Simulation summary

Formula & Space group & Functional & Result \\
\hline
Ca2MgIr4P3 & P-4m2, no. 115 & r2SCAN meta-GGA & resistivity × MFP, worst axis 23.8 ×10⁻¹⁶ Ω m² \\
Ca2Au7Zn12 & P-3, no. 147 & r2SCAN meta-GGA & average QTAIM atomic volume of Ca 14.1 Å^3; average QTAIM atomic volume of Au 25.5 Å^3; average QTAIM atomic volume of Zn 14.6 Å^3 \\
antifluorite lithium selenide & Fm-3m, no. 225 & r2SCAN meta-GGA & density of states effective mass for electrons 0.81 m_0; conduction-band effective DOS at room temperature 1.8e+19 cm^-3; energy separation to the next conduction band 3.27 eV; hole effective mass 1.0 m_0; hole DOS effective mass 3.3 m_0; effective density of states for holes at room temperature 1.5e+20 cm^-3 \\
SrRh2SnBi & P4/nmm, no. 129 & r2SCAN meta-GGA & mean atoms-in-molecules (AIM) charge on Sr 1.41 e; mean atoms-in-molecules (AIM) charge on Rh -0.83 e; mean atoms-in-molecules (AIM) charge on Sn 0.28 e; mean atoms-in-molecules (AIM) charge on Bi -0.03 e \\
ZrRuRh2B & P4/mmm, no. 123 & r2SCAN meta-GGA & shear modulus 119 GPa; Young's modulus E 307 GPa; negative ratio of transverse to axial strain 0.29; crystal density 9.81 g cm⁻³; inverse volume compressibility 242 GPa; universal elastic anisotropy index 0.43 \\
FrAl5S8 & C2/m & r2SCAN meta-GGA & hole effective mass at 2 degrees from the direction perpendicular to the ab plane 0.37 m_0; m_h* (2° from a) 3.0 m_0; m_h* (∥ b) 3.3 m_0 \\
Sr2BiPdO6 & P21/c, no. 14 & r2SCAN meta-GGA & Bi NQCC (absolute value) 30.2 MHz; highest Bi NQR frequency 4.84 MHz \\
CuMgP4O12 & C2/c, no. 15 & HSE06 hybrid DFT & theoretical smallest direct gap 4.22 eV \\
PdTl2 & I4/mcm, no. 140 & r2SCAN meta-GGA & density of electronic states at ε_F 0.40 per eV per atom \\
Rh5Ir7 & C2/m, no. 12 & r2SCAN meta-GGA & real dielectric function ε_1(633 nm) -32; imaginary part of the dielectric function at 633 nm 34 \\
calcium nitride fluoride (Ca2NF) & I41/amd, no. 141 & r2SCAN shifted to the HSE06 gap & threshold energy for direct absorption of 1 per micrometer 3.20 eV; theoretical onset energy in excess of the band gap E_g 0.39 eV; threshold energy for direct absorption of 10 per micrometer 3.50 eV; α at 589 nm (direct transitions only) 0.00 per μm; ideal solar cell efficiency η (thickness L = 0.5 μm, direct absorption) 2.4 % \\
LaRhSb & P63/mmc, no. 194 & r2SCAN+rVV10 & D(E_F) with spin-orbit interaction 1.12 per eV per atom \\
La3MgFe8 & R3m, no. 160 & r2SCAN meta-GGA & mean atoms-in-molecules (AIM) charge on La 0.95 e; mean atoms-in-molecules (AIM) charge on Mg 1.49 e; mean atoms-in-molecules (AIM) charge on Fe -0.54 e \\
TiNbAl6 & P4/mmm, no. 123 & r2SCAN meta-GGA & volume per atom 15.7 Å3/atom \\
C5H5CuN3O5 & Pnma, no. 62 & r2SCAN+rVV10 & ΔE_hull 424 meV/atom; E_coh 4.68 eV atom⁻¹; crystal density 2.22 g cm⁻³ \\
Mg2Pd5Pt5 & C2/m & r2SCAN meta-GGA & density of electronic states at ε_F 0.97 per eV per atom \\